DFT results

Formula & Symmetry & Method & Shortest distance from S to its first shell of neighbours [Å] & Longest distance from S to its first shell of neighbours [Å] \\
\hline
Y4SnSbS2 & P2/m & DFT-r2SCAN & 2.875 & 2.905 \\
Mg2Ge3ZnS6 & P2/m & DFT-r2SCAN & 2.610 & 2.663 \\
CaMgHg2Zn3S7 & Cm & DFT-HSE06 & 2.329 & 2.703 \\
PdS2O5 & C2/c & rev-vdW-DF2 & 1.517 & 1.700 \\